{"formula": "InGaB₂P₄", "sg": "No. 1", "xc": "PBEsol", "formation energy [eV per atom]": -0.06}